Q: What does RPBE//rev-vdW-DF2 give for the reaction Mo(CH3NCH2)(N(CH3)2)* → Mo(N(CH3)2)* + CH3NCH2* on Mo(111) (remark: this method puts whole depositions too far uphill)?
A: The reaction energy relative to isolated adsorbed species, without coadsorbate interactions is -0.04 eV.

Task: estimate the r2SCAN+rVV10//rev-vdW-DF2 result for the reaction cyclo[C(C(C)(CH2))CCC(CH2)CHCH]* → cyclo[C(CH2)CCCCHCH]* + CH2CC* on Ru(10-15) (remark: not checked against measurements).
Answer: reaction energy relative to isolated adsorbed species, without coadsorbate interactions 0.47 eV

Task: estimate the r2SCAN+rVV10//rev-vdW-DF2 result for decomposition of surface-bound CH$_{3}$C(C)C(CH$_{2}$)CH$_{3}$ to CH$_{3}$C(C)C(CH)CH$_{3}$* and H* on Ru/Si-terminated CsCl-type RuSi (110) (remark: not checked against measurements).
Answer: reaction energy relative to isolated adsorbed species, without coadsorbate interactions 0.19 eV

Task: estimate the r2SCAN+rVV10//rev-vdW-DF2 result for the reaction RhCl(CO)2* + O* → RhCl(CO)* + CO2* on Rh(111) (remark: this method puts whole depositions too far uphill; the slab's lower magnetic state isn't used).
Answer: reaction energy relative to isolated adsorbed species, without coadsorbate interactions 0.75 eV